DFT results

CaZn2Sb2 (space group Amm2) was studied in DFT-r2SCAN, where its unit cell dimension a equals 4.361 Å, its unit cell dimension b equals 4.290 Å and its c-axis lattice parameter equals 13.83 Å.